Simulation summary

* Na3Cu(CO3)(PO4) [P21/m]: r2SCAN+U EFG Vzz (P) -1.40 ×10²¹ V/m², electric field gradient asymmetry η at the phosphorus nucleus 0.32
* C6H19N4O7P [P21]: r2SCAN+rVV10 shifted to the HSE06 gap long-wavelength refractive index 1.58, ε_inf 2.51, index of refraction at 589 nm 1.60, birefringence in the long-wavelength limit 0.099, birefringence at 589 nm 0.105, Abbe number Vd 65